With GGA-PBEsol, we obtain for Fe2GeSc in P6_3/mmc, No. 194 a modulus of rigidity (G) of 53 GPa and a modulus of elasticity of 135 GPa.
Calculations on vanadium mononitride in P6_3/mmc, No. 194 (spin polarisation off) with r²SCAN yield a modulus of rigidity (G) of 213 GPa and a modulus of elasticity of 530 GPa. Experiment gives VN (Fm-3m) a shear modulus of 159 GPa (isotropic average). Experiment gives VN (NaCl type, Fm-3m) a Young's modulus of 357 GPa.
With r²SCAN+U+rVV10, we obtain for AlFe6In4MnO18 in Amm2, No. 38 a modulus of rigidity (G) of 79 GPa and a modulus of elasticity of 208 GPa.
With r²SCAN+U, we obtain for O4Ti2V in P1, No. 1 a modulus of rigidity (G) of 73 GPa and a modulus of elasticity of 191 GPa.
Calculations on FeB-type manganese monoboride with r²SCAN yield a modulus of rigidity (G) of 194 GPa and a modulus of elasticity of 471 GPa.
Calculations on NbSnTiV in P4/nmm, No. 129 with r²SCAN yield a modulus of rigidity (G) of 58 GPa and a modulus of elasticity of 153 GPa.
With r²SCAN, we obtain for ClF4KRb2SeZr in I4mm, No. 107 a modulus of rigidity (G) of 10 GPa and a modulus of elasticity of 26 GPa.
Calculations on Nb4S5 in R3m, No. 160 with r²SCAN+rVV10 yield a modulus of rigidity (G) of 57 GPa and a modulus of elasticity of 141 GPa.
Calculations on CaFe2O3 in Pmmn with r²SCAN+U yield a modulus of rigidity (G) of 31 GPa and a modulus of elasticity of 81 GPa.
Calculations on TiFe2As in I4/mmm with r²SCAN yield a modulus of rigidity (G) of 86 GPa and a modulus of elasticity of 222 GPa.
Calculations on O6Ti2V in Ima2, No. 46 with r²SCAN+U yield a modulus of rigidity (G) of 62 GPa and a modulus of elasticity of 166 GPa.
With r²SCAN, we obtain for MgMo2O7 in R-3 a modulus of rigidity (G) of 17 GPa and a modulus of elasticity of 37 GPa.
With r²SCAN, we obtain for Ta3W in Pm-3n a modulus of rigidity (G) of 33 GPa and a modulus of elasticity of 95 GPa.
Calculations on Mn3SiTi2 in R-3m, No. 166 with r²SCAN yield a modulus of rigidity (G) of 109 GPa and a modulus of elasticity of 247 GPa.
With r²SCAN, we obtain for Mn2O6Ti in Pmn2_1, No. 31 a modulus of rigidity (G) of 91 GPa and a modulus of elasticity of 234 GPa.
Calculations on Cs5InTe4 in I222, No. 23 with r²SCAN+rVV10 yield a modulus of rigidity (G) of 4 GPa and a modulus of elasticity of 10 GPa.
Calculations on AlH6O12P3 in R3c, No. 161 with r²SCAN+rVV10 yield a modulus of rigidity (G) of 26 GPa and a modulus of elasticity of 58 GPa.
With r²SCAN, we obtain for Li2NiMo3N6 in P63/mcm a modulus of rigidity (G) of 118 GPa and a modulus of elasticity of 295 GPa.
Calculations on SrCd2Sb2 in P-3m1 with r²SCAN+rVV10 yield a modulus of rigidity (G) of 21 GPa and a modulus of elasticity of 55 GPa.
With r²SCAN+U, we obtain for Cr5Nb2O18W2 in P4_2nm, No. 102 a modulus of rigidity (G) of 110 GPa and a modulus of elasticity of 285 GPa.
Calculations on CrFe5Li6Ni3O15 in C2/c, No. 15 with r²SCAN+U yield a modulus of rigidity (G) of 101 GPa and a modulus of elasticity of 250 GPa.
With r²SCAN+rVV10, we obtain for Sr2HfS4 in P21/c a modulus of rigidity (G) of 21 GPa and a modulus of elasticity of 56 GPa.
Calculations on Mn4OsPd3 in I4mm with r²SCAN yield a modulus of rigidity (G) of 72 GPa and a modulus of elasticity of 186 GPa.
Calculations on P2Pd15 in R-3, No. 148 with r²SCAN yield a modulus of rigidity (G) of 28 GPa and a modulus of elasticity of 80 GPa.